Compound  Space group  Functional  Result  measured
Y4PdZn  F-43m  r2SCAN meta-GGA  density 5.65 g/cm³; energy above competing phases 24 meV/atom; cohesive energy 4.10 eV/atom; states at Fermi level 0.83 per eV per atom  -
Ti4MoTe4  I4/m, No. 87  r2SCAN+rVV10  density 6.59 g/cm³; energy above competing phases -6 meV/atom; cohesive energy 4.71 eV/atom; states at Fermi level 0.27 per eV per atom  -
Th7Te12  P-6, No. 174  r2SCAN+rVV10  density 8.86 g/cm³; energy above competing phases -44 meV/atom; cohesive energy 5.38 eV/atom; states at Fermi level 0.28 per eV per atom  -
CaWO4  I41/a  r2SCAN meta-GGA  density 6.13 g/cm³; energy above competing phases -135 meV/atom; cohesive energy 6.44 eV/atom  density 6.1 g/cm³ (scheelite, single crystal)
Ga4SnSb2Se  I-42m, No. 121  r2SCAN+rVV10  density 5.44 g/cm³; energy above competing phases 47 meV/atom; cohesive energy 3.21 eV/atom  -
Bi4O4Se3  Cm, No. 8  r2SCAN+rVV10  density 8.81 g/cm³; cohesive energy 3.66 eV/atom  -
Bi3ScO6  Ia-3, No. 206  r2SCAN meta-GGA  density 8.09 g/cm³; energy above competing phases 123 meV/atom; cohesive energy 4.60 eV/atom  -
HfCuAu  I4mm, No. 107  r2SCAN meta-GGA  density 14.57 g/cm³; energy above competing phases 64 meV/atom; cohesive energy 4.93 eV/atom; states at Fermi level 0.32 per eV per atom  -
MgCdTeSe  R3m, No. 160  r2SCAN meta-GGA  density 4.62 g/cm³; energy above competing phases 65 meV/atom; cohesive energy 2.85 eV/atom  -
Bi4TeSe2  R-3m, No. 166  r2SCAN+D4  density 8.26 g/cm³; energy above competing phases 26 meV/atom; states at Fermi level 0.02 per eV per atom  -
HgIn4P4S  R3m  r2SCAN meta-GGA  density 5.26 g/cm³; energy above competing phases 20 meV/atom; cohesive energy 3.02 eV/atom  -
Ge2Se3  R-3m, No. 166  r2SCAN+D4  density 5.70 g/cm³; energy above competing phases 85 meV/atom; states at Fermi level 0.44 per eV per atom  -
BaMgTe2  Pnma, No. 62  r2SCAN meta-GGA  density 4.88 g/cm³; energy above competing phases 48 meV/atom; cohesive energy 3.62 eV/atom  -
Bi2InSe4  R-3m, No. 166  r2SCAN+rVV10  density 7.27 g/cm³; energy above competing phases 65 meV/atom; cohesive energy 3.09 eV/atom; states at Fermi level 0.85 per eV per atom  -
DyRh2Si2  P4/nmm, No. 129  r2SCAN meta-GGA  density 8.63 g/cm³; energy above competing phases 68 meV/atom; states at Fermi level 0.52 per eV per atom  -
Zr2Pd2Au  I4/mmm, No. 139  r2SCAN meta-GGA  density 10.72 g/cm³; energy above competing phases 41 meV/atom; cohesive energy 5.31 eV/atom; states at Fermi level 0.66 per eV per atom  -